DFT results

Q: What does r2SCAN+rVV10 give for EuOI in P4/nmm?
A: The average Eu Bader charge is 1.95 e, the average O Bader charge is -1.30 e and the average I Bader charge is -0.65 e.

Task: estimate the r2SCAN result for SnV4SiC2 in P-6m2, hexagonal.
Answer: average V Bader charge 1.24 e, average Sn Bader charge -0.60 e, average Si Bader charge -0.79 e and average C Bader charge -1.78 e

Q: What does r2SCAN give for Ga9Fe2 in P2_1/c, monoclinic?
A: The average Fe Bader charge is -0.32 e and the average Ga Bader charge is 0.07 e.

Q: What does r2SCAN give for K2AgP4O12 in Cc?
A: The average K Bader charge is 0.90 e, the average Ag Bader charge is 1.18 e, the average P Bader charge is 3.86 e and the average O Bader charge is -1.54 e.

Q: What does r2SCAN give for In3ZrHf2 in Cmmm, orthorhombic?
A: The average Hf Bader charge is 0.78 e, the average Zr Bader charge is 0.89 e and the average In Bader charge is -0.82 e.

Q: What does r2SCAN give for EuPb2AtF5 in P4/nmm, tetragonal?
A: The average Pb Bader charge is 1.44 e, the average Eu Bader charge is 1.77 e, the average At Bader charge is -0.62 e and the average F Bader charge is -0.81 e.

Task: estimate the r2SCAN result for Zn4Au7Pt in P-1, triclinic.
Answer: average Pt Bader charge -0.48 e, average Au Bader charge -0.30 e and average Zn Bader charge 0.65 e

Q: What does r2SCAN give for CeBaTl2F8 in Pmmm, orthorhombic?
A: The average Tl Bader charge is 0.90 e, the average Ba Bader charge is 1.73 e, the average Ce Bader charge is 2.65 e and the average F Bader charge is -0.77 e.

Task: estimate the r2SCAN+rVV10 result for PtLa3Se2 in Immm, orthorhombic.
Answer: average La Bader charge 1.59 e, average Pt Bader charge -1.98 e and average Se Bader charge -1.40 e

Task: estimate the r2SCAN+rVV10 result for Zr2Cs3P5S18 in Cc, monoclinic.
Answer: average Cs Bader charge 0.86 e, average Zr Bader charge 2.17 e, average P Bader charge 1.64 e and average S Bader charge -0.84 e

Task: estimate the r2SCAN result for Sn3GaIr4La2 in P-4m2, tetragonal.
Answer: average La Bader charge 1.65 e, average Ir Bader charge -1.30 e, average Ga Bader charge 0.40 e and average Sn Bader charge 0.49 e

Task: estimate the r2SCAN result for ZnAu2Sb in C2/m, monoclinic.
Answer: average Au Bader charge -0.50 e, average Zn Bader charge 0.59 e and average Sb Bader charge 0.42 e